Simulation summary

compound	space group	case	theory	remark	result
Ga₄P₂AsSb	I4̄, tetragonal	-	DFT-r2SCAN	-	cell volume per atom 23 Å³/atom
ordered YZn₀.₅Mg₀.₅	P4/mmm, tetragonal	-	DFT-PBEsol	-	D(E) averaged from about 0.4 eV below to about 0.4 eV above E_F 0.934 states/eV per atom
SiGeSe₂S₂	P2₁, monoclinic	superlattice with 2/2 periodicity	HSE06+D3	-	cell volume per atom 27 Å³/atom
SnZnS2	-	sheet	DFT-HSE06	doubtful	valence band maximum below the vacuum level 4.5 eV
Sc₂GaS	P6₃/mmc, hexagonal	-	SevenNet-l3i5 (machine-learned potential)	-	cell volume per atom 20 Å³/atom
HfFe₄Zn	F4̄3m, cubic	-	DFT-PBEsol	-	cell volume per atom 13 Å³/atom
Pd₂In₃	P3̄m1, trigonal	-	PET-OMat-S (machine-learned potential)	-	cell volume per atom 21 Å³/atom
SnHgSe₂	-	two-dimensional (2D) nanosheet, parallel bilayer, Se-on-Sn stacking	DFT (LDA)	-	bilayer binding energy 0.257 J m-2
CaPtSi	P4/nmm, tetragonal	-	PET-OMat-S (machine-learned potential)	-	C11 95.29 GPa; C12 3.09 GPa; C13 54.19 GPa; C33 85.84 GPa; C44 42.10 GPa; highest zone-center phonon frequency of the computed cell 271.9 cm⁻¹
InGaAl₂Sb₄	P222, orthorhombic	-	DFT-HSE06	-	D(E) averaged from about 0.4 eV below to about 0.4 eV above E_F 0.302 states/eV per atom
ordered Sn₀.₅Ge₀.₅S₂	I4̄, tetragonal	superlattice with 1/1 periodicity	DFT-HSE06	-	harmonic mean of the directional hole effective masses 0.700 m₀
Sn₂Bi₂Te₃Se₃	Pm, monoclinic	superlattice with 1/1 periodicity	r²SCAN+rVV10	-	D(E) averaged from about 0.4 eV below to about 0.4 eV above E_F 0.372 states/eV per atom
In₃GaTeSeS₂	Pm, monoclinic	superlattice with 3/3 periodicity	MS0	-	calculated band-gap energy 1.0 eV
wolframite-type InVO4	P2/c	-	DFT (LDA)	-	calculated band-gap energy 1.5 eV
Sr2MgH6	P-3m1	-	DFT (LDA)	-	ΔH_f -0.6 eV/atom
KHSO₃	P1̄, triclinic	-	DFT-HSE06	-	calculated band-gap energy 6.5 eV
HgBiAs	R3m, rhombohedral	-	DFT-HSE06	-	D(E) averaged from about 0.4 eV below to about 0.4 eV above E_F 0.266 states/eV per atom
GdYRu₂Pd₂	Pmma, orthorhombic	superlattice with 2/2 periodicity	DFT-r2SCAN	-	D(E) averaged from about 0.4 eV below to about 0.4 eV above E_F 0.652 states/eV per atom; spin polarization P close to the Fermi level 3.11 %; maximum local spin moment 6.861 μB
ScSeF	P4/nmm, tetragonal	-	mBJ	-	effective mass of electrons 0.58 m₀
Li₂AgAuP₄	P1, triclinic	superlattice with 2/2 periodicity	MACE-MPA-0 (machine-learned potential)	-	ΔH_f -0.3 eV/atom
Cs₂NiRhS₄	P2/m, monoclinic	superlattice with 3/3 periodicity	DFT-r2SCAN	-	mean separation ⟨d⟩ between rhodium and its 6 closest neighbors 2.420 angstrom; mean separation ⟨d⟩ between nickel and its 6 closest neighbors 2.420 angstrom
Ba₂Sr₃Pt	Immm, orthorhombic	-	MACE-MPA-0 (machine-learned potential)	-	bulk modulus 15 GPa
Cr3Ge	P63/mmc	-	AM05	-	D(E) averaged from about 0.4 eV below to about 0.4 eV above E_F 1.060 states/eV per atom
LuScSe₄	P4/nmm, tetragonal	superlattice with 4/4 periodicity	DFT-r2SCAN	-	cell volume per atom 21 Å³/atom